First-principles data

Hf3RuCN3 in Pm-3m, on the lattice of Hf3ZrCN3; r2SCAN; lowest Γ-point phonon frequency excluding acoustic modes (imaginary reported as negative) -94.26 cm^-1
Ag2ZnIn2Se4S in Cm; LMBJ; average electron effective mass 0.17 m_e
Ti4IrZn in P4/mmm; r2SCAN; density of electronic states g(E) within roughly 0.2 eV on either side of the Fermi level 0.582 states/eV per atom
MnSiO3 in Pmma, on the lattice of CuSiO3; HSE06; calculated electronic band gap 2.77 eV
ZrNi2Ag3 in P6/mmm, on the lattice of ZrNi2Zn3; PBEsol (remark: without LO-TO splitting); highest-frequency Γ mode without LO–TO splitting 451 cm^-1
NbAgIn2 in P4/mmm; PBEsol; density of electronic states g(E) within roughly 0.2 eV on either side of the Fermi level 0.349 states/eV per atom; ⟨vF⟩ 4.899 10⁵ m/s; Hill shear modulus 54.97 GPa; E_Hill 143.2 GPa; c11 176.0 GPa; c12 86.40 GPa
CdI2-type VI2, -1.5% uniaxial strain along [1-100]; GAM; magnetic moment 1.00 μ_B/atom
In2GaN3 in P-3m1, +0.75% uniaxial strain along [0001]; r2SCAN; mean transverse strain ε_trans -0.143 %